1. KMn4As3 [#123]: r2SCAN+rVV10, averaged at 300 K mean hole mass 0.82 mₑ
2. Zn2GeS4 [#82]: r2SCAN formation energy -0.7 eV/atom
3. Sn2SI2 [#12]: r2SCAN+rVV10 formation energy -0.4 eV/atom
4. Na3LiF4 [#166]: r2SCAN density 2.85 g/cm³, energy above competing phases 30 meV/atom, cohesive energy 4.02 eV/atom
5. BaCaOsH6 [#216]: PBE net magnetic moment 0.0 μB/atom
6. Ag2PbGeS4 [#40]: a calculation of effective masses (r2SCAN on HSE06's structure, without spin-orbit coupling) mean hole mass 1.05 mₑ, density-of-states mass of the electrons 2.34 mₑ, electron mass in the lightest direction 0.28 mₑ, electron mass in the heaviest direction 1.92 mₑ, electrons' distance to the next band at their edge 0.43 eV, density-of-states mass of the holes 1.71 mₑ
7. LiMgGe [#216]: r2SCAN, from the optical spectrum plasma energy of the free electrons 5.31 eV
8. YInSe2 [#166]: r2SCAN+rVV10 volume 28 Å³/atom
9. BaGa2I4 [I4/mmm]: r2SCAN+rVV10 density 4.43 g/cm³, cohesive energy 3.00 eV/atom
10. CsMg4SnSb2 [#123]: r2SCAN volume 32 Å³/atom
11. Cd2(BF4)As [#19]: r2SCAN+rVV10 with independent particles and HSE06's gap, at 589 nm birefringence at 589 nm, if that lies below the direct gap 0.176, refractive index at 589 nm, if that lies below the direct gap 2.15
12. Zr3Sb [Pm-3n]: r2SCAN+rVV10 formation energy -0.5 eV/atom
13. SrPd2Zn3 [#191]: r2SCAN volume 18 Å³/atom
14. Ta2Fe4ZnGe [#123]: r2SCAN+rVV10 formation energy -0.1 eV/atom
15. PdPt2S6 [#164]: r2SCAN+rVV10 density 6.58 g/cm³, energy above competing phases 37 meV/atom, cohesive energy 4.28 eV/atom
16. WFeP [#62]: PBE, from the Fermi surface mean plasma frequency 2.09 eV
17. beta-magnesium silver antimonide [#129]: r2SCAN formation energy -0.2 eV/atom
18. LuZnGaO4 [#10]: r2SCAN density-of-states mass of the electrons 0.33 mₑ, electron mass in the lightest direction 0.33 mₑ, electron mass in the heaviest direction 0.35 mₑ, electrons' distance to the next band at their edge 2.58 eV, density-of-states mass of the holes 4.32 mₑ, hole mass in the lightest direction 1.41 mₑ
19. Ca3Cu2S2F4 [#166]: optB86b-vdW density 3.87 g/cm³
20. bismuth trioxide [#164]: r2SCAN, of the electrons alone, at long wavelengths birefringence 0.031, refractive index 2.770; vs lab value: Bi2O3 (P21/c): refractive index = 2.45 (at 589 nm)
21. Mg2CdMoO6 [R3]: BEEF-vdW formation energy -2.1 eV/atom
22. copper silver sulfide [#63]: HSE06, of the electrons alone, at long wavelengths birefringence 0.086, refractive index 2.670
23. CaPtCd [#62]: r2SCAN volume 22 Å³/atom
24. Pd2CuZn [#225]: PBEsol resistivity at 300 K of a square wire 8 nm wide, with spin-orbit coupling 30.3 μΩ cm